According to mBEEF, a neutral Sb-on-Ga antisite (site 2 of 4) in Ga8AsSb7 (P2) (32-atom cell) has a calculated energy gap between occupied and unoccupied states of 0.000 eV. At the r2SCAN+SOC level, substitutional Cl on the Te site (site 3 of 3) in Pb6 Se1 Te5 (Pmmm, #47) (1 in 10) shows a calculated energy gap between occupied and unoccupied states of 0.000 eV. According to HSE06, a neutral Cl vacancy in Tl2TiFCl4 (P4/mmm) (32-atom cell) has a calculated energy gap between occupied and unoccupied states of 0.343 eV, a net spin magnetization integrated over the cell of 5 μ_B and a maximum local spin moment of 1.180 μ_B. At the rev-vdW-DF2 level, substitutional Sb on the Te site in a sheet of Hf1 S2 Te2 Zr1 (25% Sb) shows a calculated energy gap between occupied and unoccupied states of 0.000 eV. At the PBEsol level, substitutional O on the F site (site 6 of 6) in a sheet of Cu1 F12 V2 (2.08% O) shows a calculated energy gap between occupied and unoccupied states of 0.000 eV. At the PBEsol level, substitutional Bi on the S site in Cs3 K1 S2 (P-4m2, #115) (1 in 8) shows a calculated energy gap between occupied and unoccupied states of 0.114 eV. At the r2SCAN level, a neutral Ga-site vacancy in Ga1 In2 Sb3 (Cm, #8) (30-atom cell) (remark: doubtful: the moment doesn't fit the electron count, so bands are partly filled on this k-mesh) shows a calculated energy gap between occupied and unoccupied states of 0.000 eV. At the r2SCAN level, a neutral Sn vacancy in Zr2SnSiTe2 (P-4m2) (24-atom cell) shows a calculated energy gap between occupied and unoccupied states of 0.000 eV. According to r2SCAN+D3(BJ)-ATM, substitutional Ba on the La site in Cu4 In1 La1 (F-43m, #216) (1 in 4) has a calculated energy gap between occupied and unoccupied states of 0.000 eV. At the PBEsol level, substitutional P on the O site (site 1 of 4) in La2 Nb1 O8 Ta1 (P2, #3) (12.5% P) shows a calculated energy gap between occupied and unoccupied states of 0.412 eV. At the rVV10 level, As substituting for Se in tetradymite-type Sb2SeTe2 (R-3m) (1 in 13) shows a calculated energy gap between occupied and unoccupied states of 0.000 eV. According to PBE0, substitutional O on the N site (site 2 of 4) in N4 Si2 Sn1 (Cc, #9) (1 in 16) has a calculated energy gap between occupied and unoccupied states of 1.647 eV, a net spin magnetization integrated over the cell of 1 μ_B and a maximum local spin moment of 0.316 μ_B. According to BEEF-vdW, substitutional Al on the Hg site (site 3 of 3) in Cd5 Hg3 Te8 (Cm, #8) (1 in 9) has a calculated energy gap between occupied and unoccupied states of 0.000 eV. According to revM11, a neutral Cl vacancy in Cs2PbCl6 (P-3) (27-atom cell) has a calculated energy gap between occupied and unoccupied states of 5.501 eV, a net spin magnetization integrated over the cell of 1 μ_B and a maximum local spin moment of 0.233 μ_B. At the HSE06 level, a neutral Sr vacancy in SrVP2O8 (C2/m) (48-atom cell) shows a calculated energy gap between occupied and unoccupied states of 1.171 eV, a net spin magnetization integrated over the cell of 2 μ_B and a maximum local spin moment of 0.829 μ_B. At the r2SCAN+D3(BJ) level, As14 Be2 Te19 (P1, #1) (close pair) shows a calculated energy gap between occupied and unoccupied states of 0.000 eV. According to HSE06, a neutral Si-on-Au antisite in BaAu2SiSe4 (I222) (32-atom cell) has a calculated energy gap between occupied and unoccupied states of 0.699 eV, a net spin magnetization integrated over the cell of 1 μ_B and a maximum local spin moment of 0.146 μ_B. At the HSE06+D3(BJ) level, substitutional I on the Se site (site 3 of 4) in Pt1 S1 Se1 (Cm, #8) (25% I) shows a calculated energy gap between occupied and unoccupied states of 0.000 eV. According to LC-ωPBE, substitutional N on the O site (site 4 of 7) in Mg4 O7 Zn3 (Imm2, #44) (2.86% N) has a calculated energy gap between occupied and unoccupied states of 7.576 eV, a net spin magnetization integrated over the cell of 1 μ_B and a maximum local spin moment of 0.607 μ_B. According to r2SCAN0, substitutional Sb on the Cd site in tetragonal copper cadmium germanium selenide (1 in 5) has a calculated energy gap between occupied and unoccupied states of 1.650 eV, a net spin magnetization integrated over the cell of 1 μ_B and a maximum local spin moment of 0.335 μ_B. At the HSE06 level, substitutional Ga on the Sn site (site 2 of 2) in Hf3 S5 Se5 Sn2 (P3m1, #156) (1 in 6) shows a calculated energy gap between occupied and unoccupied states of 0.000 eV. According to vdW-DF2, substitutional Sb on the Te site in Cd2 Hg2 Se3 Te1 (R3m, #160) (1 in 4) (remark: doubtful: the moment doesn't fit the electron count, so bands are partly filled on this k-mesh) has a calculated energy gap between occupied and unoccupied states of 0.000 eV. According to r2SCAN+D3(BJ), a neutral Te-on-Se antisite (site 1 of 3) in Cd4Hg2Se3Te3 (P3m1) (36-atom cell) has a calculated energy gap between occupied and unoccupied states of 0.089 eV. At the DSH level, a neutral Te vacancy (site 5 of 6) in SnGe6STe6 (Cm) (42-atom cell) (remark: doubtful: the step to a band edge, which was taken from another method's bands, may not hold here) shows a calculated energy gap between occupied and unoccupied states of 0.000 eV.